Calculated properties

According to HSE06-D3(BJ)//r2SCAN+rVV10, the reaction SiH4(g) → SiH3* + H* (dissociative adsorption) at the two atoms of one dimer (bare Si and bare Si) on Si$_{0.75}$Ge$_{0.25}$(001)-(2×1), clean surface (lateral cell area of 2.41 nm²) (remark: not checked against measurements; one random arrangement of the alloy) has a binding energy before reaction (negative if bound) of -0.54 eV and an overall reaction energy, from the separated reactants to the product of -2.27 eV.
According to RPBE, In on Si's site in B20 CoSi in P213 (remark: not checked against measurements) has a trace of the relaxation volume tensor of 11.0 Å³, a dE_f/dε for biaxial strain in the (001) plane, tension positive of -172 meV/% and a strain derivative of the defect formation energy under uniaxial tension along [100] of -61 meV/%.
At the HSE06 hybrid DFT level, substitutional nickel on the silicon site in 4H-silicon carbide (4H polytype, charge -1, spin 3/2, on the hexagonal site of Si, about C3v symmetry, nucleus: C with 3 Si at 1.85 Å and 1 Ni at 1.98 Å, 1.98 Å from the atom with the most spin, mean of 3 alike) shows a ¹³C Fermi contact term a of 16.4 MHz, an anisotropic ¹³C HFC A$_{aniso}$ (A∥ = A$_{iso}$ + 2A_aniso) of 5.98 MHz, a ∫(ρ↑ − ρ↓) dV over the atom's Voronoi cell of 0.212 electrons, a site-projected net spin of s character (PAW sphere) of 0.010 electrons and a spin-up minus spin-down p occupation in the atom's PAW sphere of 0.106 electrons.
According to HSE06 on r2SCAN+rVV10 geometries, Nd-doped wurtzite GaN with Nd on 4.17% of cation sites (zero external stress, single Ga$_{46}$Nd$_2$N$_{48}$ SQS cell, concerted ferroelectric switching via layered hexagonal geometry) (remark: not checked against measurements) has a ferroelectric switching barrier of 464.3 meV per formula unit.
According to transition-state theory on rev-vdW-DF2//r2SCAN+rVV10, the reaction O-[C4H12NSi]* + WF6 → O-WF5* + [C4H12NSi]F at a full inhibitor layer of bis(dimethylamino)dimethylsilane (bound by SiMe2(NMe2)2 + H* → SiC4H12N* + C2H7N; 1.8 per nm²) on amorphous Al2O3 with 7.2 OH per nm² (1.11 nm² cell, gas at 10 Pa) (remark: not checked against measurements; an unconfirmed saddle; one patch of a glass that a learned potential made; the slab has a lower form; with estimated vibrations) has a log10(r$_{net}$ / s⁻¹) per site at 250 °C, competing reactions neglected of -11.9, a log10(r$_{net}$ / s⁻¹) per site at 400 °C, competing reactions neglected of -9.3 and a log10(r$_{net}$ / s⁻¹) per site at 550 °C, competing reactions neglected of -7.5.
According to r2SCAN-D4//ωB97X-D3(BJ), gaseous Hf(GeH3)Cl3 (name: trichloro(germyl)hafnium) (remark: not checked against measurements) has an IE_v of 9.52 eV, an adiabatic ionization energy of 8.83 eV, a vertical electron affinity (VEA) of 0.99 eV, an adiabatic EA of 1.38 eV and an anion VDE of 2.13 eV.
According to DFT (PBEsol), the hafnium interstitial in zinc-blende Si$_{0.5}$Ge$_{0.5}$ (ordered alloy, at the energy minimum of the migration path) (remark: not checked against measurements) has a lowest eigenvalue of the elastic dipole tensor in charge state 0 (positive for lattice expansion) of 6.2 eV, an intermediate eigenvalue of the elastic dipole tensor in charge state 0 (positive for lattice expansion) of 6.8 eV and a largest principal value of the elastic dipole tensor in charge state 0 (positive for lattice expansion) of 6.8 eV.
According to r2SCAN+rVV10, an N atom (bonded to 2 C and Ti) of intact adsorbed Ti(NMe2)4 on bare Ru(0001) surface (surface coverage 0.99 nm⁻²) has a smallest bonded N–C distance of 1.44 angstrom, a longest N–C bond of 1.45 angstrom, a N–Ti bond length of 1.98 angstrom and a vertical distance above the highest heavy atom of the adsorbate-free surface of 4.4 angstrom.
According to r2SCAN meta-GGA, vacancy-mediated migration of palladium in RuAl (ruthenium aluminide) in Pm-3m, no. 221 (Ru-site substitutional–vacancy pair, vacancy also on the Ru site) has a net Bader charge of the Pd atom in the transition state of -1.55 e, a magnetic moment of Pd at the transition state of 0.0 μB, a relaxation volume at the saddle point of 3.2 Å³, a d$_{min}$(Pd-Al) at the TS of 2.61 angstrom and a d$_{min}$(Pd-Ru) at the TS of 2.89 angstrom.
According to DFT-LDA, ZrO$_2$:(La,Nb) in the polar Pca2₁ phase, on 6.25% and 6.25% of cation sites respectively (single-domain (001) epitaxial film at 0% in-plane biaxial strain, single Zr$_{28}$La$_2$Nb$_2$O$_{64}$ SQS, 1 ∥ long axis, 3 ∥ polarization defined relative to the fluorite phase) (remark: not checked against measurements) has an elastic stiffness coefficient c11 (Voigt notation) of 371 GPa, an elastic stiffness coefficient c22 (Voigt notation) of 383 GPa, an elastic stiffness coefficient c33 (Voigt notation) of 355 GPa, an elastic stiffness coefficient c23 (Voigt notation) of 136 GPa, an elastic stiffness coefficient c13 (Voigt notation) of 124 GPa and an elastic stiffness coefficient c12 (Voigt notation) of 157 GPa.
At the r2SCAN meta-GGA level, a substitutional gallium dopant in Ir (iridium) (remark: the same calculation in PBEsol missed its lab check) shows a trace of the relaxation volume tensor of -0.1 Å³, a dE_f/dε for biaxial strain in the (111) plane, tension positive of 2 meV/% and a strain derivative of the defect formation energy under uniaxial tension along [100] of 1 meV/%.
According to transition-state theory on r2SCAN+rVV10, 3-hexyne adsorbed on AlN(0001) with 0.75 ML NH$_2$ + 0.25 ML NH$_3$ on the surface Al atoms (1.00 nm² supercell, gas pressure 10 Pa) (remark: not checked against measurements; the polar slab has an unscreened field) has a log10 of the equilibrium fractional coverage by the intact molecule at 250 °C, ignoring reactions of -8.1.
At the PBEsol + defect scattering theory level, the oxygen interstitial in LiAl (lithium aluminide) in Fd-3m, no. 227 (remark: not checked against measurements) shows a residual resistivity per atomic percent in the dilute limit of 79.3 μΩ cm per at.%.
According to r2SCAN with semicore states, an In atom (bonded to 5 O at 2.09 to 2.13 Å) in amorphous InGaZnO4 of low density (4.75 g/cm³) (defect-free, quenched sample 3) (remark: such values missed their lab check, which had only other elements; a learned potential made the glass) has a ¹¹⁵In quadrupolar coupling constant C_Q of 215 MHz.
According to r2SCAN meta-GGA, an O atom (bonded to 3 Zn; 3.24 Å from the defect) at an O vacancy holding two H (charge +2; as one H on metal and a hydroxyl; the missing O was bonded to 2 In and 2 Zn; nearest metals Zn at 2.0 Å, In at 2.1 Å, In at 2.6 Å, Zn at 3.0 Å and Zn at 3.0 Å) in amorphous In-Zn-O with In:Zn = 1:2 (remark: not checked against measurements; a learned potential made the glass; without the cell's charged background, about 0.2 eV higher per unit of positive charge; with the core hole its sign may differ) has an initial-state oxygen 1s core-electron binding energy minus its mean value in the film without defects of -0.61 eV and an initial-state ΔBE(O 1s) vs. the same atom without the defect of -0.02 eV.
At the rev-vdW-DF2 level, AlClI$_2$(ads) on NiAl(110) with Al/Ni termination (remark: a pose with a barely broken bond is lower; some starts fell apart, so it may be short-lived) shows a maximum Al–I bond distance in the adsorbate of 2.69 angstrom.
At the r2SCAN+rVV10 level, 3-atom Au nucleus on an Ag(111) substrate (lowest-energy 2D structure, lying flat) shows a shortest intracluster Au–Au distance of 2.69 angstrom, a nearest-neighbor distance to a surface Ag atom of 2.70 angstrom, a Bader charge transfer from the cluster to the support (positive when the cluster loses electrons) of -0.67 e, a sum of the Hirshfeld spin moments of the cluster atoms of 0.0 μB and a cluster adhesion energy referenced to the unrelaxed gas-phase cluster in its supported shape (positive means bound) of 6.18 eV.
According to PBEsol + SOC + Landauer transport, the fcc Cu(111) / Os2Al3-type Os2Al3(110) junction (written bottom/top, 12:2 surface unit cells matched, mismatch strain up to 2.3%, each crystal twisted by 12° from the previous one (close-packed rows)) (remark: the same calculation in r2SCAN missed its lab check on sharp joins of pure metals; an idealized interface) has an areal resistance of 2.50 fΩ m², a mean electron reflectance for upward incidence from the lower Cu of 77.0 %, a mean R for electrons entering the interface from the upper Os$_2$Al$_3$ of 51.4 % and a Landauer conductance per unit cross-sectional area of 0.2564 ×10¹⁵ S/m².
According to rev-vdW-DF2//r2SCAN+rVV10, the reaction C2H5O* + H2 → EtOH + H* at a full inhibitor layer of ethanol (bound by EtOH + OH* → C2H5O* + H2O; 4.1 per nm²) on amorphous TiO2 with 4.1 OH per nm² (1.46 nm² cell) (remark: r2SCAN+rVV10 missed its lab check on layers' densities and losses; one patch of a glass that a learned potential made) has an activation barrier from the adsorbed state of 1.42 eV, a TS energy relative to separated reactants of 1.34 eV, an adsorbed-product state energy with respect to the isolated reactants of 1.17 eV, a reaction energy including product desorption, relative to the separated reactants of 1.52 eV and a desorption energy E$_{des}$ of the gas-phase product of 0.36 eV.
At the rev-vdW-DF2 level, adsorbed Si$_2$H$_6$ on Mo(110) with preadsorbed Cl at 8.9 atoms/nm² (lateral cell area: 1.12 nm²) (remark: an adsorbed state may be short-lived) shows a Bader net charge Q$_{ads}$ of 0.01 e, an adsorption-induced work function change of 0.01 eV and a maximum harmonic vibrational wavenumber of the adsorbate of 2163 1/cm.
According to rev-vdW-DF2//PBE0-D3(BJ), the gas-phase reaction AlH(N(CH3)2)2 → Al(N(CH3)2)2 + H (remark: not checked against measurements) has a reaction enthalpy at 298 K of 353.9 kJ mol⁻¹.
According to r2SCAN-D4//ωB97X-D3(BJ), the gas-phase dissociation SiHMe → SiH + CH3 (remark: not checked against measurements) has a bond dissociation energy at 0 K of 2.90 eV.
According to r2SCAN ΔSCF on HSE06 geometries, the mean line of the regular O atoms inside the amorphous Al2O3 in a stack of amorphous InGaZn$_4$O$_7$ capped with amorphous Al$_2$O$_3$ (remark: one small model of the interface; includes this model's interface dipole) has a ΔBE(O 1s) vs. the amorphous InGaZn$_4$O$_7$ interior mean of 0.55 eV.
At the B2GP-PLYP-D3(BJ)//ωB97X-D3(BJ) level, the gas-phase dissociation BrCl → Br + Cl (remark: not checked against measurements) shows a bond dissociation energy at 0 K of 2.05 eV.